Simulation summary

The (021) surface of TiCu3 (space group Pmmn) was studied in the study of adsorption in HSE06+D4 (starting from r2SCAN's structures), where its H* adsorption energy ΔE$_{ads}$ (hybrid DFT, HSE06+D4) equals -0.89 eV.